Computed values

Crystal, Space group, System, Theory, Remark, Result
ZrTi2N, No. 65, "neutral Ti-site vacancy, 36-atom supercell", LDA, -, electronic DOS in a window of about ±0.4 eV centered on the Fermi energy 0.763 states/eV per atom
Cr2Co2NiPt3, Fmmm, -, PBEsol, doubtful, electronic DOS in a window of about ±0.4 eV centered on the Fermi energy 1.130 states/eV per atom; spin polarisation near the Fermi level 75.80 %; isotropic shear modulus μ (Hill approximation) 141.1 GPa; Hill-averaged Young's modulus 351.9 GPa; highest phonon frequency at q = 0 for the cell used in the calculation 274.8 1/cm; maximum spin magnetic moment on a single atom 2.472 Bohr magnetons
Sr2Au2Sb, No. 127, -, PBEsol, -, electronic DOS in a window of about ±0.4 eV centered on the Fermi energy 0.431 states/eV per atom; isotropic shear modulus μ (Hill approximation) 21.58 GPa; Hill-averaged Young's modulus 57.02 GPa; c11 77.35 GPa; c12 43.77 GPa; c13 38.36 GPa
W4Mo3, R3m, "neutral W vacancy (next to 1 Mo and 7 W), 28-atom cell", PBEsol, -, electronic DOS in a window of about ±0.4 eV centered on the Fermi energy 0.547 states/eV per atom